Calculated properties

Formula; Space group; Case; Method; Result
CaPbSe2; #166; -; WC; hole effective mass mh* harmonically averaged over directions 0.268 m0
orthorhombic Ca2Ge; -; under biaxial strain of -1% in the (001) plane; PET-MAD-S 1.6+D3(BJ) (machine-learned potential); "energy relative to the unstrained structure 1.191 meV atom⁻¹; mean biaxial stress (tension positive) -0.715 GPa"